First-principles data

Formula  Symmetry  Case  measured  Method  Remark  Result
As2Se3  -  2D form, +1.2% uniaxial strain along a shortest lattice vector  -  HSE06+D3(BJ)  -  E_vac − E_VBM 5.5 eV
Cu3ISn2N  No. 160  -  -  PBEsol  -  cell volume per atom 19 Å³/atom
Sr3AsSb  No. 221  at 2 GPa  -  GW (G0W0@PBEsol)  -  calculated bandgap 0.7 eV
TiVO4  No. 119  on the lattice of TiNbO4  -  PBE  -  electronic density of states near the Fermi level (within about 0.2 eV) 0.621 states/eV per atom; spin polarization around the Fermi energy 99.49 %; largest single-site spin moment (m_max) 0.838 μB
HfZrSSe3  No. 156  +0.75% biaxial strain in the (0001) plane  -  HSE06  -  calculated direct gap Eg,dir 1.731 eV
CuGeAlAs2  No. 47  -  -  SevenNet-l3i5 (machine-learned potential)  without LO-TO splitting  maximum zone-center phonon frequency (no LO-TO splitting) 267 1/cm
simple cubic Bi  -  at 2 GPa  -  PBE+SOC  -  electronic density of states near the Fermi level (within about 0.2 eV) 0.586 states/eV per atom; Fermi velocity averaged over the Fermi surface 12.12 10⁵ m/s
FeSe  -  2D form, +1% uniaxial strain along a shortest lattice vector  -  LDA  doubtful  electronic density of states near the Fermi level (within about 0.2 eV) 0.653 states/eV per atom; energy relative to the unstrained structure 0.546 meV atom⁻¹; in-plane uniaxial stress (+ tensile, − compressive) 0.512 N/m
Cu2InGaO4  No. 12  -  -  LDA  doubtful: it includes the strain energy of another functional's geometry  formation energy per atom -1.5 eV per atom
Ca2ZnN2  No. 139  +2.4% biaxial strain in the (001) plane, other dimensions held  -  PBE  -  hole effective mass mh* harmonically averaged over directions 0.813 m₀; energy relative to the unstrained structure 8.752 meV atom⁻¹; average in-plane stress (σxx + σyy)/2 (tensile > 0) 3.651 GPa
Sb3GaSe2Te4  -  sheet  -  PBE  -  E_vac − E_VBM 4.9 eV
ScAlN2  No. 123  at 6 GPa  -  PBEsol  -  calculated direct gap Eg,dir 0.526 eV
rock-salt CdSe  -  started as rocksalt  CdSe (hexagonal, P63mc): band gap 1.7 eV  PBE+D4  -  calculated bandgap 0.0 eV
ZrSSe  P3m1  -  -  rev-vdW-DF2  -  cell volume per atom 24 Å³/atom
wurtzite AlP  P63mc  -  AlP (cubic, F-43m): band gap 2.4 eV (298 K)  PBE0@PBE  -  calculated bandgap 3.3 eV
TlMnZrF7  No. 63  -  -  PBE+U  -  magnetization M 0.5 μ_B/atom